First-principles data

LiBa₃Tc₂O₉ (P3̄m1) by DFT-r2SCAN -> Tc–O nearest-neighbor distance 1.86 Å, Li–O nearest-neighbor distance 2.17 Å, Ba–O nearest-neighbor distance 2.83 Å
Y₂Fe₉Al₈ (R3̄m) by DFT-r2SCAN -> Fe–Al nearest-neighbor distance 2.51 Å, closest Fe–Fe contact distance 2.52 Å, Y–Al nearest-neighbor distance 3.02 Å
Ba₄PdCu₃ (Pmm2) by DFT-r2SCAN -> closest Cu–Cu contact distance 2.54 Å, Pd–Cu nearest-neighbor distance 2.65 Å, Ba–Cu nearest-neighbor distance 3.23 Å, Ba–Pd nearest-neighbor distance 3.26 Å
Ca2NiIn2 (C2/m) by DFT-r2SCAN -> Ni–In nearest-neighbor distance 2.57 Å, Ca–Ni nearest-neighbor distance 3.15 Å
FeCl4 (Cmmm) by r²SCAN+U+rVV10 -> Fe–Cl nearest-neighbor distance 2.28 Å
Dy₁₁Ni₄In₉ (Cmmm) by DFT-r2SCAN -> Dy–Ni nearest-neighbor distance 2.73 Å, Ni–In nearest-neighbor distance 2.94 Å, Dy–In nearest-neighbor distance 3.12 Å
ErFe4Ge2 (P42/mnm) by DFT-r2SCAN -> Fe–Ge nearest-neighbor distance 2.43 Å, Er–Ge nearest-neighbor distance 2.94 Å
Pd₂InF₈ (C2/m) by r²SCAN+rVV10 -> Pd–F nearest-neighbor distance 1.95 Å, In–F nearest-neighbor distance 2.06 Å
Ba4Sr3Ca (C2/m) by DFT-r2SCAN -> Sr–Ca nearest-neighbor distance 4.21 Å, closest Sr–Sr contact distance 4.24 Å, Ba–Sr nearest-neighbor distance 4.28 Å, closest Ba–Ba contact distance 4.41 Å
In5Sn2 (C2/m) by DFT-r2SCAN -> In–Sn nearest-neighbor distance 3.10 Å, closest In–In contact distance 3.13 Å
YMoB₃ (P2₁/m) by DFT-r2SCAN -> closest B–B contact distance 1.78 Å, Mo–B nearest-neighbor distance 2.29 Å, Y–B nearest-neighbor distance 2.63 Å
Sc₅HfZn₄ (P4/mmm) by DFT-r2SCAN -> Sc–Zn nearest-neighbor distance 2.87 Å, Sc–Hf nearest-neighbor distance 3.19 Å
Cs2CdBrCl3 (Immm) by r²SCAN+rVV10 -> Cd–Cl nearest-neighbor distance 2.61 Å, Cd–Br nearest-neighbor distance 2.72 Å, Cs–Cl nearest-neighbor distance 3.41 Å
Ba3LaMg4 (P4/mmm) by DFT-r2SCAN -> La–Mg nearest-neighbor distance 3.48 Å, Ba–Mg nearest-neighbor distance 3.75 Å
NaTlPu₂Cl₈ (P2/m) by r²SCAN+rVV10 -> Pu–Cl nearest-neighbor distance 2.66 Å, Na–Cl nearest-neighbor distance 2.75 Å, Tl–Cl nearest-neighbor distance 3.07 Å
Fr2RaAm2O7 (I4/mmm) by DFT-r2SCAN -> Am–O nearest-neighbor distance 1.96 Å, Ra–O nearest-neighbor distance 2.99 Å, Fr–O nearest-neighbor distance 3.14 Å
ZnMnTi(PO4)3 (Cc) by r²SCAN+U -> P–O nearest-neighbor distance 1.49 Å, Ti–O nearest-neighbor distance 1.86 Å, Mn–O nearest-neighbor distance 1.87 Å, Zn–O nearest-neighbor distance 2.04 Å
La₂Au₃Ga₂ (Cmcm) by DFT-r2SCAN -> Au–Ga nearest-neighbor distance 2.65 Å, La–Au nearest-neighbor distance 3.11 Å, La–Ga nearest-neighbor distance 3.19 Å
CuInZrS₃ (P2₁/m) by DFT-r2SCAN -> Cu–S nearest-neighbor distance 2.30 Å, Zr–S nearest-neighbor distance 2.50 Å, In–S nearest-neighbor distance 3.16 Å
AuV₂Te₆ (C2/m) by r²SCAN+rVV10 -> V–Te nearest-neighbor distance 2.63 Å, Au–Te nearest-neighbor distance 2.65 Å
MnAgAuAl (F4̄3m) by DFT-r2SCAN -> Ag–Al nearest-neighbor distance 2.75 Å, Mn–Ag nearest-neighbor distance 2.75 Å, Mn–Au nearest-neighbor distance 2.75 Å
Mg₃CrN₃ (Cmcm) by DFT-r2SCAN -> Cr–N nearest-neighbor distance 1.74 Å, Mg–N nearest-neighbor distance 2.14 Å
NaVOF₄ (P2₁/c) by DFT-r2SCAN -> V–O nearest-neighbor distance 1.57 Å, V–F nearest-neighbor distance 1.79 Å, Na–F nearest-neighbor distance 2.26 Å
C₁₈H₁₃F₃INO₂ (P1̄) by r²SCAN+rVV10 -> C–H nearest-neighbor distance 1.08 Å, C–N nearest-neighbor distance 1.31 Å, C–F nearest-neighbor distance 1.34 Å, C–O nearest-neighbor distance 1.35 Å, closest C–C contact distance 1.37 Å, C–I nearest-neighbor distance 2.11 Å
Mg3ZrRh4 (P4/mmm) by DFT-r2SCAN -> Mg–Rh nearest-neighbor distance 2.71 Å, Zr–Rh nearest-neighbor distance 2.72 Å
Tl(NH₃)₂Cl (C2/c) by r²SCAN+rVV10 -> N–H nearest-neighbor distance 1.01 Å, H–Cl nearest-neighbor distance 2.44 Å, Tl–N nearest-neighbor distance 2.58 Å
LaScF₆ (Fm3̄m) by DFT-r2SCAN -> Sc–F nearest-neighbor distance 2.02 Å, La–F nearest-neighbor distance 2.34 Å
Ba2PmSbO6 (Fm-3m) by DFT-r2SCAN -> Sb–O nearest-neighbor distance 1.99 Å, Pm–O nearest-neighbor distance 2.29 Å, Ba–O nearest-neighbor distance 3.03 Å
FrAuSn₂ (Cmcm) by DFT-r2SCAN -> Au–Sn nearest-neighbor distance 2.84 Å, Fr–Sn nearest-neighbor distance 3.95 Å
Rb₄YAc₃S₈ (R3̄m) by r²SCAN+rVV10 -> Y–S nearest-neighbor distance 2.83 Å, Ac–S nearest-neighbor distance 2.98 Å, Rb–S nearest-neighbor distance 3.34 Å
Rb2CaNpTe4 (P2/m) by r²SCAN+rVV10 -> Np–Te nearest-neighbor distance 3.04 Å, Ca–Te nearest-neighbor distance 3.17 Å, Rb–Te nearest-neighbor distance 3.58 Å
ScTi₄Ir₅ (P4/mmm) by DFT-r2SCAN -> Ti–Ir nearest-neighbor distance 2.62 Å, Sc–Ir nearest-neighbor distance 2.86 Å